First-principles data

Calculations on the gas-phase reaction Sc(dmp)3 → Sc(dmp)2 + dmp (dmp: 3-dimethylaminopropyl) with PBE0-D3(BJ) yield an initial-state Sc-C bond length for the ligand that is lost of 2.275 Å, an initial-state Sc-N bond length for the ligand that is lost of 2.678 Å, a total Wiberg-Mayer bond order to the leaving ligand of 0.78, a net charge on the dissociating ligand in the undissociated reactant from Bader analysis of -0.67 e and an electronic dissociation energy to unrelaxed fragments of 392 kJ mol⁻¹.
With PBE0-D3(BJ), we obtain for the gas-phase reaction ScCp2(iBu) → ScCp2 + iBu an initial-state Sc-C bond length for the ligand that is lost of 2.222 Å, a total Wiberg-Mayer bond order to the leaving ligand of 0.69, a relaxed stretching force constant of the bond being broken of 145 N/m, a net charge on the dissociating ligand in the undissociated reactant from Bader analysis of -0.57 e and an electronic dissociation energy to unrelaxed fragments of 311 kJ mol⁻¹.
With PBE0-D3(BJ), we obtain for the gas-phase reaction Sc(tBu)3 → Sc(tBu)2 + tBu an initial-state Sc-C bond length for the ligand that is lost of 2.167 Å, a total Wiberg-Mayer bond order to the leaving ligand of 0.65, a relaxed stretching force constant of the bond being broken of 176 N/m, a net charge on the dissociating ligand in the undissociated reactant from Bader analysis of -0.59 e and an electronic dissociation energy to unrelaxed fragments of 285 kJ mol⁻¹.
With PBE0-D3(BJ), we obtain for the gas-phase reaction Sc(iBu)3 → Sc(iBu)2 + iBu an initial-state Sc-C bond length for the ligand that is lost of 2.188 Å, a total Wiberg-Mayer bond order to the leaving ligand of 0.70, a relaxed stretching force constant of the bond being broken of 160 N/m, a net charge on the dissociating ligand in the undissociated reactant from Bader analysis of -0.61 e and an electronic dissociation energy to unrelaxed fragments of 334 kJ mol⁻¹.